compound  space group  method  enthalpy of formation [eV/atom]
thallium lead iodide  Pnma, no. 62  PET-MAD-S 1.6 (machine-learned potential)  -0.92